Calculations on intact adsorbed HCOOH on dried amorphous SiO2, with strained, exposed Si and 1.4 free OH per nm² (coverage 0.69 per nm²) with r2SCAN on r2SCAN+rVV10 geometries (remark: one small patch, and a learned potential made the glass; the surface is metastable, as it has a lower form; at best metastable, as a reacted form is lower) yield an adsorption-induced vacuum level shift ΔE$_{vac}$ (relative to the surface without adsorbate) of -1.12 eV.